First-principles data

Q: What does r2SCAN+rVV10 give for P-3m1 MgCl2(0001) on P-43m Cu3TaS4(110)?
A: The work of separation is 0.170 J/m^2, the smallest cross-interface atomic separation is 2.39 Å and the dipole potential step across the interface is -0.985 eV.

Q: What does r2SCAN+rVV10 give for a P6_3/mmc vanadium aluminum carbide (10-10)/P4_2/mnm zinc fluoride (100) junction (remark: this method failed a lab check: work of separation)?
A: The work of separation is 0.914 J/m^2.

Q: What does r2SCAN+rVV10 give for P-6c2 BaTiSi3O9(0001) on P63mc GaN(0001)A?
A: The work of separation is 2.34 J/m^2, the smallest cross-interface atomic separation is 1.65 Å and the dipole potential step across the interface is -1.06 eV.

Task: estimate the r2SCAN+rVV10 result for P4/mmm NbRu(101) on Pm-3m SrTiO3(110) (remark: this method failed a lab check: work of separation).
Answer: work of separation 2.44 J/m^2

Task: estimate the r2SCAN+rVV10 result for a Fm-3m sodium chloride (100)/I-4 zinc aluminum selenide (100) junction.
Answer: work of separation 0.147 J/m^2, smallest cross-interface atomic separation 3.31 Å and dipole potential step across the interface 0.00390 eV

Task: estimate the r2SCAN+rVV10 result for Fm-3m Ag(111) on Fd-3m La2Hf2O7(110) (remark: this method failed a lab check: work of separation).
Answer: work of separation 0.560 J/m^2

Task: estimate the r2SCAN+rVV10 result for a P4_2/mnm titanium dioxide (100)/C2/m aluminum niobate (20-1) junction.
Answer: work of separation 0.667 J/m^2, smallest cross-interface atomic separation 1.84 Å and dipole potential step across the interface 0.371 eV

Q: What does r2SCAN+rVV10 give for a Fm-3m barium fluoride (110)/Fm-3m lead selenide (110) junction, coincidence cell 2?
A: The work of separation is 0.495 J/m^2, the smallest cross-interface atomic separation is 2.74 Å and the dipole potential step across the interface is -1.14 eV.

Q: What does r2SCAN+rVV10 give for a Pbcn ditungsten carbide (101)/F-43m HfPdSn(110) junction (remark: this method failed a lab check: work of separation)?
A: The work of separation is 3.72 J/m^2.

Q: What does r2SCAN+rVV10 give for Rh(001) on HfO2(210) (polar orthorhombic hafnia structure) (remark: this method failed a lab check: a work of adhesion's change between two substrates)?
A: The work of separation is 1.78 J/m^2, the W_adh (upper limit 2 × metal surface energy) is 1.78 J/m^2 and the θc is 115 °.

Task: estimate the r2SCAN+rVV10 result for F-43m CdTe(110) on Fm-3m Mg2Sn(110).
Answer: work of separation 1.06 J/m^2, smallest cross-interface atomic separation 2.80 Å and dipole potential step across the interface 0.160 eV

Q: What does r2SCAN+rVV10 give for Fm-3m MgO(100) on Pm-3m SrTiO3(100)?
A: The work of separation is 1.06 J/m^2, the smallest cross-interface atomic separation is 2.06 Å and the dipole potential step across the interface is -1.02 eV.

Task: estimate the r2SCAN+rVV10 result for an I-42m Zr3GeO8(101)/P3_121 gallium phosphate (10-10) junction.
Answer: work of separation 1.61 J/m^2, smallest cross-interface atomic separation 1.84 Å and dipole potential step across the interface -2.93 eV

Task: estimate the r2SCAN+rVV10 result for a Pm-3m strontium titanate (100)/R-3 La4Ti3O12(10-14) junction.
Answer: work of separation 1.52 J/m^2, smallest cross-interface atomic separation 1.86 Å and dipole potential step across the interface 1.28 eV

Q: What does r2SCAN+rVV10 give for a Fm-3m platinum(100)/F-43m gallium antimonide (110) junction, coincidence cell 2 (remark: this method failed a lab check: work of separation)?
A: The work of separation is 3.22 J/m^2.

Task: estimate the r2SCAN+rVV10 result for a P6_422 tantalum disilicide (10-10)/Pm-3m scandium fluoride (110) junction (remark: this method failed a lab check: work of separation).
Answer: work of separation 1.08 J/m^2

Q: What does r2SCAN+rVV10 give for a P6/mmm zirconium diboride (10-11)/F-43m gallium phosphide (110) junction (remark: this method failed a lab check: work of separation)?
A: The work of separation is 1.90 J/m^2.

Task: estimate the r2SCAN+rVV10 result for Cu3Au(111) deposited on corundum-structured alumina(11−20) (remark: this method failed a lab check: a work of adhesion's change between two substrates).
Answer: work of separation 1.27 J/m^2, W_adh (upper limit 2 × metal surface energy) 1.27 J/m^2 and θc 103 °

Task: estimate the r2SCAN+rVV10 result for a Fm-3m calcium fluoride (110)/I4/mmm bismuth oxyselenide (103) junction, coincidence cell 3.
Answer: work of separation 0.553 J/m^2, smallest cross-interface atomic separation 2.28 Å and dipole potential step across the interface -0.914 eV

Task: estimate the r2SCAN+rVV10 result for a Fm-3m sodium iodide (100)/Pbam calcium orthostannate (101) junction.
Answer: work of separation 0.503 J/m^2, smallest cross-interface atomic separation 2.22 Å and dipole potential step across the interface 0.744 eV

Task: estimate the r2SCAN+rVV10 result for hafnium(0001) deposited on strontium hafnate (001) (remark: this method failed a lab check: a work of adhesion's change between two substrates).
Answer: work of separation 2.16 J/m^2, W_adh (upper limit 2 × metal surface energy) 2.16 J/m^2 and θc 90.0 °

Task: estimate the r2SCAN+rVV10 result for a Pm-3m potassium magnesium fluoride (100)/Fd-3m germanium(100) junction.
Answer: work of separation 0.512 J/m^2, smallest cross-interface atomic separation 2.54 Å and dipole potential step across the interface -0.898 eV

Q: What does r2SCAN+rVV10 give for Fm-3m LiF(100) on I4/mmm K2MgH4(001)?
A: The work of separation is 0.280 J/m^2, the smallest cross-interface atomic separation is 2.18 Å and the dipole potential step across the interface is 0.521 eV.

Q: What does r2SCAN+rVV10 give for a P4/nmm HfSiS(001)/Fm-3m lithium chloride (100) junction, coincidence cell 2 (remark: this method failed a lab check: work of separation)?
A: The work of separation is 0.230 J/m^2.

Task: estimate the r2SCAN+rVV10 result for an I-42d copper indium diselenide (101)/P6_3mc aluminum nitride (11-20) junction.
Answer: work of separation 1.03 J/m^2, smallest cross-interface atomic separation 1.88 Å and dipole potential step across the interface 0.656 eV

Task: estimate the r2SCAN+rVV10 result for a Pnma thorium disulfide (001)/P6_3/mmc tungsten diselenide (0001) junction.
Answer: work of separation 0.373 J/m^2, smallest cross-interface atomic separation 3.24 Å and dipole potential step across the interface 0.864 eV

Task: estimate the r2SCAN+rVV10 result for Fm-3m Ir(110) on P4/mmm MnIr(112), fit 2.
Answer: work of separation 6.58 J/m^2, smallest cross-interface atomic separation 2.65 Å and CPD 0.866 eV

Task: estimate the r2SCAN+rVV10 result for a Fm-3m magnesium oxide (100)/P4_2/ncm gold(I) iodide (001) junction.
Answer: work of separation 0.326 J/m^2, smallest cross-interface atomic separation 3.40 Å and dipole potential step across the interface -0.189 eV

Q: What does r2SCAN+rVV10 give for bilayer Bi2Se3 (remark: this method failed a lab check: work of separation)?
A: The work of separation is 0.290 J/m^2.

Task: estimate the r2SCAN+rVV10 result for a Fm-3m rubidium iodide (100)/Cmce Bi2TeO6(010) junction.
Answer: work of separation 0.608 J/m^2, smallest cross-interface atomic separation 2.73 Å and dipole potential step across the interface -1.50 eV

Q: What does r2SCAN+rVV10 give for a P4_2/mnm magnesium fluoride (110)/Pnma GaO2H(100) junction, coincidence cell 2?
A: The work of separation is 0.672 J/m^2, the smallest cross-interface atomic separation is 1.56 Å and the dipole potential step across the interface is 1.84 eV.

Task: estimate the r2SCAN+rVV10 result for Fm-3m Cu(100) on Pnma Ir2Si(010).
Answer: work of separation 4.25 J/m^2, smallest cross-interface atomic separation 2.46 Å and CPD -0.637 eV